Calculated properties

HSE06 predicts that SmMgGa (P-62m, no. 189) has a relaxation-time-normalized electrical conductivity of the undoped crystal parallel to the a axis at 300 K of 22 ×10¹⁸ per Ω m s, a relaxation-time-normalized electrical conductivity of the undoped crystal parallel to the a axis at 600 K of 23 ×10¹⁸ per Ω m s, a relaxation-time-normalized electrical conductivity of the undoped crystal parallel to the a axis at 900 K of 26 ×10¹⁸ per Ω m s, an intrinsic electrical conductivity in the c direction divided by the relaxation time at 300 K of 77 ×10¹⁸ per Ω m s, an intrinsic electrical conductivity in the c direction divided by the relaxation time at 600 K of 78 ×10¹⁸ per Ω m s and an intrinsic electrical conductivity in the c direction divided by the relaxation time at 900 K of 81 ×10¹⁸ per Ω m s.